compound  symmetry  case  method  longest Te–X distance (X = first-shell neighbor) [Å]  out-of-plane strain ε_⊥ for the (100) orientation [%]
PtVSe₃Te  Cm  (100)-plane biaxial strain: +1%  r²SCAN+D3(BJ)  2.779  -1.486